HSE06 run on monoclinic ZrO2, Nb at the Zr position neighboring Ga at the Zr position (NbZr–GaZr), charge -1, spin 1/2, about C1 symmetry, nucleus: O with 1 Nb at 1.99 Å, 1 Zr at 2.03 Å and 1 Ga at 2.09 Å, 1.99 Å from the atom with the most spin finished: PAW-sphere p spin population of the atom = -0.002 electrons